DFT results

formula, symmetry, method, magnetization M [μB/atom]
VO(OH), "P2_13, No. 198", r2SCAN+rVV10, 0.5
Sc3CNCl2, "P2/m, No. 10", r2SCAN+rVV10, 0.0